According to DFT (LDA), (Al,Y):ZrO2, tetragonal P42/nmc, 3.12% Al plus 3.12% Y cation-site substitution with compensating vacancies on 1.56% of O sites (no applied stress, one SQS realization with cell contents Zr30AlYO63) (remark: the same calculation in r2SCAN+rVV10 missed its lab check) has an average clamped static dielectric constant of 36.6, a smallest principal component of the clamped static dielectric tensor of 22.1, an intermediate principal static κ at fixed strain of 43.1 and a greatest principal value of the static relative permittivity tensor at zero strain change of 44.6.
At the harmonic transition-state theory on rev-vdW-DF2 level, the reaction SiH3CH2CHCH2* → SiH2CH2CHCH2* + H* on Si-terminated NiSi2(111) (remark: this method missed its lab check on barriers) shows a log10 of the forward rate constant in s⁻¹ at 200 °C of 5.0, a log10 of the forward rate constant in s⁻¹ at 300 °C of 6.2, a log10 of the forward rate constant in s⁻¹ at 400 °C of 7.1, a log10 of the reverse rate constant in s⁻¹ at 300 °C, per site at unit coverages of 1.3 and a log10 of the reaction probability per incident gas molecule at 300 °C of -3.2.